Simulation summary

Within PBEsol ΔSCF on r2SCAN+rVV10 geometries, a surface Si atom (bonded to 2 H and 2 Si; 0.1 Å above the adsorbate-free surface's top heavy atom) beside adsorbed atomic H on Si(100)-(2×1) with the dangling bond of every dimer atom saturated by one H (coverage 0.85 per nm²) (remark: its lab check passed, but had no case like this; a bond of the surface opens) is found to have an EB(Si 2p3/2) (adsorbate-free surface E_vac = 0, calibrated to one experimental line) of 104.32 eV and a Si 2p3/2 BE shift from the substrate signal of 0.33 eV. Within HSE, interstitial H in h-BN (P63/mmc) (net spin 1 μB at charge 0 and 0 μB at charge -1) (remark: one charge is never the lowest (negative U); such energies were too low in their lab check) is found to have a vertical emission energy for radiative capture of an electron by the defect in charge state 0 of 1.95 eV, a vertical photoionisation energy for electron release from charge state -1 of 3.89 eV, a vertical emission energy for radiative hole capture at charge state -1 of 1.65 eV and a vertical hole photoionization energy of the defect in charge state 0 of 3.60 eV. An Al atom (bonded to 5 O at 1.71 to 2.08 Å; 3.2 Å from the defect's centre; 0.8 Å into the amorphous Al2O3 from the interface) at an O vacancy (charge +2; 0.1 Å into the amorphous Al2O3 from the interface) in a stack of amorphous HfO2/amorphous Al2O3 heterostructure was studied in r2SCAN ΔSCF on HSE06 geometries (remark: atoms' shifts narrowly missed their lab check; one small model of the interface; includes a wider rearrangement of the stack; atoms move off their sites; a lower structure may be missing; the frozen core made Al's shifts 12% off in test molecules), where its Al 2p CLS vs. the same atom with the defect absent equals 0.29 eV. Within RPBE//rev-vdW-DF2, the reaction Mo((CH3)3CN)2(N(CH3)2)* → Mo((CH3)3CN)2* + N(CH3)2* on Mo/Si-terminated tetragonal MoSi2(110) is found to have a forward barrier Ea,fwd, referenced to the adsorbed reactant of 0.58 eV. Within r2SCAN+rVV10, a Si atom (in C5H16NSi, which has no bond to the surface; bonded to 3 C and N) of reacted SiMe3(NMe2) (turned into C5H16NSi (with H from the slab, with no bond to the surface)) on GaAs(100)-(2×2), ending in As dimers with one H each (coverage 0.78 per nm²) (remark: other products may be lower) is found to have a minimum bond distance r_min(Si–C) of 1.85 Å, a longest Si–C bond length of 1.86 Å, a Si-N bond distance of 1.85 Å and a height z (z = 0 at the top heavy atom of the adsorbate-free surface) of 3.3 Å. Within r2SCAN+rVV10, the ligand transfer F* + CH3COOH → CH3COO* + HF, which hands CH3COO to a top Zn atom (originally bonded to 4 F and 1 O) on fluorinated (10-10) facet of wurtzite-phase ZnO carrying 11.9 F per square nanometre (1.34 nm² cell) (remark: the surface is metastable, as it has a lower form) is found to have a q_Bader(Zn, reacting atom) at the TS of 1.47 e, a q_Bader(F, reacting atom) at the TS of -0.77 e and a q_Bader(H, reacting atom) at the TS of 0.67 e. An interstitial Cu atom (Cu_i) in cubic cobalt disilicide (Fm-3m, cubic) was studied in r²SCAN (remark: not checked against measurements; it pushes an atom of Co off its site), where its E_sol(Cu) vs. bulk Cu equals 0.54 eV. Within r2SCAN+rVV10, Sn_2 on F-terminated TiN(111), F filling every site of the next N layer (lowest form found, unreacted with the surface) (remark: this method missed its lab check; rests on an intact structure that is metastable against reacting with the surface; an idealized termination) is found to have an island binding energy per atom with respect to well-separated adatoms (> 0 if bound) of 1.05 eV and a dissociation energy for loss of one atom as an isolated adatom of 2.09 eV. Within HSE, a complex of S on the N site and the Ga vacancy (SN–VGa) in wurtzite gallium(III) nitride (charge +1, spin 3/2, about C3v symmetry, nucleus: Ga with 3 N at 1.92 to 1.93 Å and 1 S at 2.29 Å, 3.32 Å from the atom with the most spin, mean of 3 alike) (remark: the ground state is unsure; the isotropic part lacks core polarization) is found to have a ⁶⁹Ga A-tensor eigenvalue of least magnitude of -0.64 MHz, an intermediate-magnitude principal value of the ⁶⁹Ga hyperfine tensor of -1.05 MHz and a gallium-69 hyperfine parameter along the principal axis of strongest coupling of 2.02 MHz. Within transition-state theory with Eckart tunneling on r2SCAN-D4//ωB97X-D3(BJ), the gas-phase reaction Al(C2H5)2(NH2) + NH3 → Al(C2H5)(NH2)2 + C2H6 (remark: the same calculation in ωB97M-V missed its lab check on rates) is found to have a log₁₀ of the second-order rate constant (cm³ molecule⁻¹ s⁻¹) in the infinite-pressure limit at 100 °C of -15.0, a log₁₀ of the second-order rate constant (cm³ molecule⁻¹ s⁻¹) in the infinite-pressure limit at 200 °C of -14.6, a log₁₀ of the second-order rate constant (cm³ molecule⁻¹ s⁻¹) in the infinite-pressure limit at 300 °C of -14.2 and a log₁₀ of the second-order rate constant (cm³ molecule⁻¹ s⁻¹) in the infinite-pressure limit at 400 °C of -13.9. A Hf atom (bonded to 4 N, and to O of the surface) of intact adsorbed Hf(NEt2)4 on surface-hydroxylated m-HfO2(-111) (2.3 OH_t and 2.3 OH_br per nm²) (coverage 0.57 per nm²) was studied in PBEsol ΔSCF on r2SCAN+rVV10 geometries (remark: its lab check passed, but had no case like this; its calibration, in a metal, may not carry over; at best metastable, as a reacted form is lower; less sure for a transition metal in a compound), where its EB(Hf 4f7/2) (adsorbate-free surface E_vac = 0, calibrated to one experimental line) equals 19.59 eV. Within HSE06 on r2SCAN geometries, interstitial Cu at the P core of the Lomer edge dislocation in cubic gallium(III) phosphide (F-43m, cubic) (Burgers vector 1/2⟨110⟩, line along ⟨110⟩, glide plane (001), core structure: 5/7 ring, one defect per 15.4 Å of line) (remark: not checked against measurements; includes the potential of a charged line, which depends on the cell; the crystal between the cell's cores is strongly sheared) is found to have a Fermi level above the bulk VBM at which the defect at the core changes between charge states +1 and -1 of 0.95 eV. Within LAK with a full core hole on r2SCAN geometries, an O atom (neighbours Zn at 1.97 Å (which has 4 O), Zn at 2.01 Å (4 O), In at 2.15 Å (6 O), Zn at 2.20 Å (4 O); 3.18 Å from the defect) at an O vacancy (charge 0; the missing O was bonded to 2 In and 2 Zn; nearest metals In at 1.7 Å, Zn at 2.1 Å, Zn at 2.4 Å, In at 2.6 Å and Zn at 3.2 Å) in amorphous In-Zn mixed oxide with a molar In-to-Zn ratio of 1:2 (remark: such values missed their lab check; a learned potential made the glass; it may ionize in a larger cell) is found to have a chemical shift of the O K absorption edge onset vs. the same atom with the defect absent of -0.05 eV and a centre-of-gravity shift of the O K-edge absorption spectrum with respect to the same atom in the defect-free cell of -0.03 eV. Within RPBE at r2SCAN's lattice, B on the Mg site (BMg) in periclase (magnesia) (charge 0, C3v symmetry) is found to have a ⟨d(B–O)⟩ over 3 O neighbors of the defect B of 1.549 Å. Within PBE0-D3(BJ)//ωB97X-D3(BJ), the reactant adduct in the vapor-phase ligand-exchange step TaH3I2 + BH3 → TaH4I + BH2I (singlet) (remark: not checked against measurements) is found to have an enthalpy relative to the separated reactants at 298 K of -226.3 kJ/mol. Within GGA-PBEsol, the band of the Si-O stretch of OH bonded to Si (mixed with the bend of OH bonded to Si; motion of the slab's own bonds; the lower in wavenumber of 2 such; 3 modes per cell) at the reacting site before the step O-H* + MoO2Cl2 → O-MoO2Cl* + HCl on Si0.5Ge0.5(100) surface with OH on the dimer Si and H on the dimer Ge, in a zigzag pattern along each row (1.2 nm² cell) (remark: not checked against measurements; one random arrangement of the alloy; rough, from few k-points) is found to have an in-plane infrared intensity Ix + Iy per cell of 410 km/mol.